Simulation summary

| Compound | Symmetry | System | Method | Result |
|---|---|---|---|---|
| GeCPb6 | Cm | - | PET-OMat-S (machine-learned potential) | average volume per atom 31 Å³ per atom |
| Sc5GaN6 | P4/mmm | biaxial ε∥ = +2%, (001) plane | PBEsol | unit-cell parameter a 3.209 angstrom; lattice parameter c 13.12 angstrom; crystallographic density Dx 4.651 g/cm³; average nearest-neighbor distance ⟨dNN⟩ 2.165 angstrom; shortest N–neighbor distance in the first coordination shell 2.111 angstrom; maximum first-shell bond length around nitrogen 2.269 angstrom |
| CuAu-I Ga0.5Al0.5As | - | - | GFN1-xTB (tight binding) | average volume per atom 23 Å³ per atom |
| Mg2TiGeO6 | R3 | biaxial ε∥ = -2.4%, (10-10) plane | rigid-ion Morse (force field) | elastic strain energy 12.74 meV atom⁻¹; avg. in-plane stress (+ = tension) -8.569 GPa |